α-magnesium pyrovanadate by HSE → minimum distance from Mg to its nearest neighbors 2.025 Å, first-shell Mg bond distance (max.) 2.184 Å
monoclinic MgBeMn₂Te₄ (Cm) by GGA-PBEsol → minimum distance from Mg to its nearest neighbors 2.720 Å, first-shell Mg bond distance (max.) 2.796 Å